First-principles data

r²SCAN run on Na2AlF5 in Cmcm finished: density = 2.58 g/cm³, energy above competing phases = 39 meV/atom, cohesive energy = 4.71 eV/atom